Computed values

formula & symmetry & theory & magnetization M [Bohr magnetons per atom] \\
\hline
orthorhombic Zr2TaC3 & Pnma & r2SCAN meta-GGA & 0.00 \\
rhombohedral Ca2Ni3Rh & R-3m & GGA-PBEsol & 0.00 \\
Al72PoO71N24 & Cm & r2SCAN meta-GGA & 0.00 \\
tetragonal NaLaPb2 & P4/mmm & DFT-LDA & 0.00 \\
orthorhombic HfGeTe4 & Cmc21 & vdW-DF3-opt2 & 0.00 \\
CuMn2Te4 & Fd-3m & r2SCAN meta-GGA & 1.02 \\
Zn2SnGeP4 & I-4 & HSE06 hybrid DFT & 0.00 \\
tetragonal K3ZnH5 & I4/mcm & r2SCAN meta-GGA & 0.00 \\